Compound, Symmetry, Case, Functional, Remark, Result
gas-phase dissociative electron attachment e⁻ + InMe(iBu) → In(iBu) + CH3⁻, -, -, r2SCAN-D4//ωB97X-D3(BJ), not checked against measurements, 0 K thermochemical threshold energy 1.25 eV
non-crystalline SiOCN with 11 atom % H (represented by Si40O40N18C10H14), -, one HCl molecule, transition-state theory on rev-vdW-DF2 on r2SCAN+rVV10 geometries, "not checked against measurements; the glass is a bond-switching model; for the intact gas, which may also react with the glass; uncertain by an order of magnitude or more; a real film may be far more permeable", "lg P at 200 °C (permeability P in mol/(m·s·Pa), dilute permeant, median over 5 cells) -28.3; lg P at 400 °C (permeability P in mol/(m·s·Pa), dilute permeant, median over 5 cells) -24.4"
La-doped polar orthorhombic ZrO2 (Pca2₁) with La on 6.25% of cation sites and charge-compensating vacancies on 1.56% of O sites, -, "(111) film at +1% biaxial strain, one quasi-random Zr30La2O63 cell", r2SCAN+rVV10, -, average Bader charge per La atom 2.14 e; average Bader charge per Zr atom 2.68 e; average Bader charge per O atom -1.35 e
"Bi(NMe2)3 adsorbed on hydroxylated α-Al2O3(0001), with 15.3 bridging OH per nm²", -, "coverage 0.73 per nm², intact", r2SCAN+rVV10, -, shortest H···N hydrogen-bond distance (surface O-H donor) 1.81 Å; largest Bi-N bond length change upon adsorption 0.059 Å; largest C-N bond length change upon adsorption 0.019 Å
amorphous indium-zinc oxide (1:3 In:Zn), -, "In atom (bonded to 6 O at 2.11 to 2.29 Å), defect-free, quenched sample 4", HSE06 on r2SCAN geometries, "such values missed their lab check, which had only other elements; a learned potential made the glass", indium-115 quadrupolar coupling C_Q 148 MHz
vanadium disilicide (VSi2), P6222, 0.2 at.% excess V, PBEsol + transition-state theory with r2SCAN vibrations, the same calculation in r2SCAN missed its lab check on diffusion in compounds; leaves out a mechanism that could be faster; a lower path may exist, "in-plane (basal) diffusion activation energy Q at 300 °C for net transport of entire formula units (not tracer diffusion) 5.52 eV; log10[Df.u. (cm² s⁻¹)] for net mass transport, not tracer diffusion, at 100 °C, ⊥ c -75.0; log10[Df.u. (cm² s⁻¹)] for net mass transport, not tracer diffusion, at 300 °C, ⊥ c -49.0; log10[Df.u. (cm² s⁻¹)] for net mass transport, not tracer diffusion, at 400 °C, ⊥ c -41.8"
amorphous SiO2 with 4.1 OH per nm², -, "reaction O-[C3H9Si]* + AlCl3 → O-AlCl2* + [C3H9Si]Cl at a full inhibitor layer of (dimethylamino)trimethylsilane (bound by SiMe3(NMe2) + H* → SiC3H9* + C2H7N; 2.8 per nm²), less one molecule per cell,, 1.45 nm² cell", r2SCAN+rVV10, not checked against measurements; one patch of a glass that a learned potential made; the slab has a lower form, transition-state energy relative to the separated reactants 0.05 eV; reaction barrier from the adsorbed state 1.55 eV; ΔE_rxn (separated reactants → adsorbed products) -0.65 eV; ΔE_rxn (separated reactants → separated products) -0.64 eV
CH2C(O)O on O/Ir(111) at an O precoverage of 9.7 atoms/nm², -, 1.03 nm² cell, RPBE//rev-vdW-DF2, "the same calculation in rev-vdW-DF2 missed its lab check on clean surfaces; the layer rearranges into a higher form than its reference, and a lower one may exist; the search may have missed a lower arrangement of the layer", "formation energy taking CH4(g), H2O(g) and H2(g) as reference states 5.06 eV; change in E_ads with respect to the pristine surface (positive = less strongly bound) 1.38 eV"
interstitial O in a stack of monoclinic HfO2(010) between TiN(001) electrodes with 3.7 more O per nm², -, "1.7 Å from the electrode's outer plane at interface 1, 9.4×10¹³ per cm²", LAK, one site in one model; not checked against measurements, "E^f at EF of the metal electrode, vs. O2 molecules -2.27 eV"
"AlN(10-10), with one NH2 on each top Al and one H on each top N", -, "reaction N-AlEt2* + H → N-AlEt(CH2CH2)* + H2 (hydrogen abstraction by a radical; following N-H* + AlEt3 → N-AlEt2* + C2H6; the grafted Al is bonded to one N and one NH2 of the surface), 0.93 nm² cell", r2SCAN+rVV10, -, change in zero-point energy from the adsorbed initial state to the transition state -0.08 eV; ZPE correction to the TS energy (relative to separated reactants) -0.07 eV; ZPE contribution to ΔE_rxn (separated products relative to separated reactants) -0.11 eV
HfSiO4, I41/amd, "vacancy of Hf, net spin 1 μB at charge +1 and 0 μB at charge 0", HSE06, -, (+1/0) CTL above the VBM 0.97 eV; (+1/0) CTL below the CBM 6.27 eV
Si(100)-(2×1) with one Cl on each dimer atom and adsorbed SiF4, -, "coverage 0.85 per nm², intact", RPBE-D3//r2SCAN+rVV10, not checked against measurements, "adsorption energy, defined as E(adsorbate/surface) − E(surface) − E(free adsorbate) -0.13 eV"
HfO2, Pca21, "Si on Hf's site, charge +1, spin 1/2, about C1 symmetry, nucleus: Hf with 7 O at 2.00 to 2.72 Å, 2.72 Å from the atom with the most spin", PBEsol on HSE06 geometries, the electron may be partly the host's own, Voronoi spin population of the atom -0.002 electrons
InGaZnO4, P2/m, "vacancy of Zn next to interstitial H, with its cations ordered, net spin 1 μB at charge +2 and 0 μB at charge +1", r2SCAN, "one charge would lose its carrier to a band; from an extrapolated curve; such barriers missed their lab check, and real ones can be far lower", "non-radiative electron-capture barrier by Marcus theory, starting from charge state +2 0.67 eV; classical hole capture barrier at charge +1 from the configuration coordinate diagram 0.32 eV; Marcus barrier for valence-band hole capture by the +1 charge state 0.33 eV"
transition state of the gas-phase reaction RuCp2 + SiH(OSiH3)3 → RuHCp + Si(OSiH3)3(cyclo[CHCHCHCHCH]), -, "singlet path, step 1 of 2; second reactant: a molecular model of a hydride; surface modeled: silica", ωB97X-D3(BJ), -, Ru-C bond length (bond that breaks during the reaction) 2.15 Å; Mayer bond order of the Ru–C bond broken in the reaction 1.65; Si-H bond length (bond that breaks during the reaction) 1.50 Å; Mayer bond order of the Si–H bond broken in the reaction 0.75; separation of the ruthenium and hydrogen atoms between which the reaction forms a bond 1.91 Å; Ru-H MBO (bond formed on reaction) 0.21
titanium disilicide (TiSi2), Fddd, "V_Ti–P complex, P next to 7 Si and 4 Ti, one Si atom moved from its own site to a site of Ti", RPBE on rescaled r2SCAN geometries, "not checked against measurements; a lower, broken-up form of the interstitial isn't counted", "binding energy of interstitial phosphorus to the vacancy excluding ZPE (positive for attraction) 2.23 eV; trapping energy of interstitial phosphorus at the vacancy (positive if trapping is favourable, including r2SCAN zero-point energy) 2.23 eV"
free-standing (010) slab of monoclinic (P21/c) ZrO2 with 6 cation layers, -, "2×1 cell, bare", r2SCAN+rVV10, not checked against measurements, longitudinal surface stress along the 10.26 Å edge of the surface cell (negative if compressive) 0.88 N/m; in-plane surface stress normal to the 10.26 Å lattice vector (positive = tensile) 4.65 N/m; surface shear stress magnitude along the 10.26 Å cell vector 0.49 N/m
surface reaction Ti(NH3)F_ads → TiF_ads + NH3_ads at the N/Ti-terminated (100) surface of TiN, -, -, rev-vdW-DF2, -, "Ti-N separation at the saddle point for the dissociating bond 2.75 Å; ν‡ (magnitude of the imaginary frequency, fixed slab) 152 1/cm; q_Bader(ads) at the TS 0.58 e; ΔZPE‡ (forward) -0.01 eV"
C adatom overlayer on Al/Ir-terminated IrAl(110), -, 1.02 nm² cell, rev-vdW-DF2, not checked against measurements; the surface itself rearranges; at best metastable in rev-vdW-DF2, "E_form per adsorbate (mean, 7.8 nm⁻², reference states CH4(g), H2(g)) 3.01 eV"
an adlayer of atomic C on Si-terminated HfSi(210) (axes b < c < a), -, 1.07 nm² cell, rev-vdW-DF2, not checked against measurements; the surface itself rearranges, "E_form per adsorbate (mean, 0.9 nm⁻², reference states CH4(g), H2(g)) 2.07 eV; E_form per adsorbate (mean, 3.7 nm⁻², reference states CH4(g), H2(g)) 2.00 eV; E_form per adsorbate (mean, 5.6 nm⁻², reference states CH4(g), H2(g)) 1.98 eV; E_form per adsorbate (mean, 7.5 nm⁻², reference states CH4(g), H2(g)) 2.01 eV; E_form per adsorbate (mean, 8.4 nm⁻², reference states CH4(g), H2(g)) 2.05 eV; E_form per adsorbate (mean, 11.2 nm⁻², reference states CH4(g), H2(g)) 2.13 eV"
YNiSn, Pnma, "r2SCAN structure, axes b < a < c", r2SCAN + SOC + Boltzmann transport with a constant mean free path, the same calculation in r2SCAN missed its lab check; so anisotropic that a polycrystal's value can lie far from the mean, "ordinary Hall coefficient R0 at 295 K in a weak field parallel to a (negative for electron-like carriers) 5.33 ×10⁻¹⁰ m³/C; low-field ordinary Hall constant at 295 K for a field applied along the b direction (positive if hole-like) -0.333 ×10⁻¹⁰ m³/C; low-field ordinary Hall coefficient RH at 295 K for B ∥ c 2.91 ×10⁻¹⁰ m³/C; low-field ordinary Hall constant at 295 K, averaged over field directions (positive if hole-like) 2.63 ×10⁻¹⁰ m³/C"
gas-phase reaction GeMe2(OH)2 → GeMe2(OH) + OH, -, -, r2SCAN-D4//PBE0-D3(BJ), not checked against measurements, bond-breaking enthalpy at 298 K 433.1 kJ/mol
the gas-phase reaction SiH3(OMe) → SiH4 + HCHO, -, -, PBE0-D3(BJ), -, "magnitude of the imaginary frequency at the transition state 681 1/cm; interatomic distance between carbon and hydrogen in the transition state, for the bond that breaks 1.439 Å; interatomic distance between silicon and oxygen in the transition state, for the bond that breaks 2.112 Å; Si···H separation in the TS structure for the nascent bond 1.600 Å"
subsurface interstitial F under the Si-terminated CoSi2(111) surface, -, "2.0 F atoms/nm², most stable site up to 2.58 Å deep", rev-vdW-DF2, this method missed its lab check on pure metals; the thin clean slab is slightly more stable with its upper planes slid, formation energy of absorbed fluorine from HF(g) with ½ H2(g) as byproduct (negative means exothermic) 2.39 eV; E_rel with respect to F_ads 3.55 eV